Computed values

NH3 adsorbed on the Mo(110) surface precovered with 1.7 × 10^14 C6H6/cm², supercell area of 1.75 nm² | r2SCAN+rVV10//rev-vdW-DF2 (remark: the same calculation in rev-vdW-DF2 missed its lab check on clean surfaces; the clean surface's cell may differ in width) | ΔΔE_ads vs. clean surface (positive = weaker binding) 0.30 eV
atomic H adsorbed on Ru(0001) precovered with 1.9 chd per nm², 1.59 nm² cell, chd: 1,3-cyclohexadiene | rev-vdW-DF2 (remark: this method missed its lab check on clean surfaces; the clean surface's cell may differ in width) | ΔΔE_ads vs. clean surface (positive = weaker binding) 0.04 eV
H2 on O-precovered Rh(111) (9.9 O/nm²), supercell area of 1.01 nm² | optB88-vdW//rev-vdW-DF2 (remark: the same calculation in rev-vdW-DF2 missed its lab check on clean surfaces; it may split as it lands; the search may have missed a lower arrangement of the layer; it binds differently on the clean surface) | ΔΔE_ads vs. clean surface (positive = weaker binding) 0.29 eV